| Formula | Symmetry | System | Method | Average electron effective mass [mₑ] |
|---|---|---|---|---|
| HgCdTe2 | R3m | on the lattice of PbCdTe2 | PBE+D3(BJ) | 0.06 |
| Cs2Zn3N2S | P6/mmm | - | LDA | 0.27 |
| cubic Na3YBr6 | Fm-3m | - | r2SCAN | 0.44 |
| In2SeS | P-6m2 | - | r2SCAN | 0.14 |
| rhombohedral ordered Ge0.125Si0.875C | R3m | biaxially strained by +1.6% in the (0001) plane, cell otherwise fixed | r2SCAN | 0.44 |
| monoclinic Ge8SSe4Te3 | Pm | - | LDA | 0.24 |
| monoclinic GeZr2O6 | C2 | - | PBE | 0.69 |
| cristobalite-type BPO4 | I-4 | -0.5% uniaxial strain along [110] | PBE | 0.58 |
| cubic Pb2SnTiO6 | Fm-3m | under an applied pressure of 6 GPa | LDA | 0.26 |
| Y2SiGeO7 | Cm | -3% uniaxial strain along [010], other dimensions held | r2SCAN | 0.49 |
| tetragonal Sr2ZrSnO6 | I4/m | +2.25% biaxial strain parallel to (001) | r2SCAN | 0.52 |
| GaPSe4 | I-4 | -1.2% biaxial strain in the (001) plane | GLLB-SC | 0.78 |